{"formula": "wurtzite AlN with Zr on 6.25% of the cation sites and compensating vacancies on 2.08% of the cation sites", "case": "(0001) film at +3% biaxial strain, one quasi-random Al44Zr3N48 cell, single domain", "xc": "DFT (LDA)", "remark": "not checked against measurements", "elastic constant C11 [GPa]": 317, "elastic constant C12 [GPa]": 112, "elastic constant C13 [GPa]": 117, "elastic constant C33 [GPa]": 213, "elastic constant C44 [GPa]": 122}